{"compound": "YAlHfN2", "space_group": "C2/m", "method": "HSEsol", "computed energy band gap [eV]": 0.00}
{"compound": "Cd2I3Cl3", "space_group": "C2", "system": "+1% biaxial strain in the (001) plane", "method": "optB86b-vdW", "computed energy band gap [eV]": 2.24}
{"compound": "Y2AsTe", "space_group": "R-3m", "system": "on the lattice of Sc2AsTe", "method": "OFR2", "computed energy band gap [eV]": 0.00}
{"compound": "WO2", "space_group": "R3m", "method": "MS2", "computed energy band gap [eV]": 1.09}